Simulation summary

Hartree-Fock run on Mg2ZnCd2HgTe6 in Cm (remark: doubtful: it includes the strain energy of another functional's geometry) finished: mixing enthalpy with respect to Cm Mg3Cd2HgTe6 and Cm Zn3Cd2HgTe6 = 1.569 meV atom⁻¹